First-principles data

Formula, Space group, System, Theory, Result
tetragonal Li2TlAlSe4, I-4, (001) in-plane biaxial strain of -3%, PBEsol+D3(BJ), strain energy per atom 4.739 meV per atom; mean in-plane stress σ∥ (positive = tensile) -1.108 GPa
AlYSn2, I4/mmm, -, r²SCAN, "wavenumber of the lowest-lying optical phonon at the Brillouin zone centre (negative if imaginary) 45.77 cm⁻¹; ρab (phonon-limited, 300 K) 17.40 μΩ·cm; phonon-limited resistivity along the c axis at room temperature 26.60 μΩ·cm; electron-phonon coupling constant λ 0.593; electronic mean free path ℓ at room temperature 7.939 nm"